Calculated properties

Task: estimate the r²SCAN result for diffusion of F-site O via F vacancies in fluorite-type CaF2 (charge state 0) (remark: this method missed its lab check).
Answer: 3D migration barrier 0.99 eV

Q: What does r²SCAN give for Ca diffusing interstitially in tetragonal TiSrO3 (charge state +2) (remark: this method missed its lab check)?
A: The 3D migration barrier is 1.40 eV.

Q: What does HSE06 give for F diffusing interstitially in zircon-type HfSiO4 (charge state -1) (remark: In this method r2SCAN's two structures are level within 0.03 eV, so they probably aren't its own minimum and saddle, and its own barrier may be higher; this method missed its lab check)?
A: The E_mig for diffusion along [0 0 1] is 0.01 eV.

Task: estimate the HSE06 result for diffusion of As-site Se via As vacancies in zinc-blende GaAs (charge state +2) (remark: The guest and the vacancy have formal charges of one sign, so they may repel, and be kept together only by the definition; this method missed its lab check).
Answer: 3D migration barrier 2.37 eV

Q: What does r²SCAN give for Fe diffusing interstitially in bulk 2H-WS2 (charge state 0, unpaired electrons: 2) (remark: this method missed its lab check)?
A: The migration energy barrier Em within the (0 0 1) plane is 0.71 eV.

Q: What does HSE06 give for As migration by the interstitial mechanism in HfO2 (monoclinic, charge +3) (remark: this method missed its lab check)?
A: The E_mig for diffusion along [1 0 1] is 3.39 eV.

Task: estimate the CCSD(T) embedded in RPA+ result for C migration by the vacancy mechanism in Al2O3 (θ-phase, on O's site, paired with a vacancy of O, charge 0) (remark: r2SCAN's barrier changed by +0.39 eV from the smaller supercell to the larger, so it may not be converged in the cell's size; r2SCAN's value in the smaller cell, where this and the later corrections are taken, differs from the larger cell's by 0.39 eV; this method missed its lab check).
Answer: E_mig for diffusion along [0 1 0] 3.48 eV

Q: What does RPA+ on r2SCAN's orbitals give for As migration by the interstitial mechanism in ZrO2 (monoclinic, charge -1) (remark: this method missed its lab check)?
A: The migration energy barrier Em within the (1 0 0) plane is 1.86 eV.

Task: estimate the r2SCAN on a learned potential's paths result for O migration by the interstitial mechanism in antiperovskite Ca3SnO in Pm-3m (charge: -2, path: the easiest).
Answer: migration energy 0.62 eV

Q: What does RPA+ on r2SCAN's orbitals give for diffusion of Si-site Ga via Si vacancies in 4H-SiC (charge state -1, unpaired electrons: 2) (remark: r2SCAN's gap at that k-point is only 0.42 eV in one structure, and the RPA is unsure at small gaps; The program warned of lost_moment; this method missed its lab check)?
A: The migration energy barrier Em within the (0 0 1) plane is 5.46 eV.

Q: What does HSE06 give for Pt diffusing interstitially in zinc-blende ZnS (charge state 0)?
A: The 3D migration barrier is 1.04 eV.

Task: estimate the CCSD(T) embedded in RPA+ result for diffusion of Si-site O via Si vacancies in diamond-cubic Si (charge state -2) (remark: In HSE06 the form with 2 unpaired electrons is 0.09 eV lower, and its own barrier is 1.96 eV; HSE06's gap at that k-point is only 0.34 eV in one structure, and the RPA is unsure at small gaps; The program warned of gap_may_close; The program warned of embedding_orbital_count_uncertain and gap_may_close; this method missed its lab check).
Answer: 3D migration barrier 1.57 eV